First-principles data

compound & space group & case & theory & result \\
\hline
monoclinic Ni2 Pt1 Ru1 Si4 & Pm, no. 6 & under uniaxial strain of +3% in the [100] direction, other dimensions fixed & DFT-LDA & density of states N(E) averaged over approximately E$_F$ ± 0.2 eV 0.332 states/eV per atom \\
V$_2$Ti$_2$HfN$_5$ & #160 & - & TPSS & density of states N(E) averaged over approximately E$_F$ ± 0.2 eV 0.583 states/eV per atom \\
B$_2$NP & #187 & - & DFT-LDA & formation energy 0.02 eV per atom \\
ZnIn2S4 & Fd-3m & +0.8% uniaxial strain along [111] & PET-OMAD-S (machine-learned potential) & E$_{strain}$ 0.448 meV atom⁻¹; uniaxial stress σ (positive in tension) 0.878 GPa \\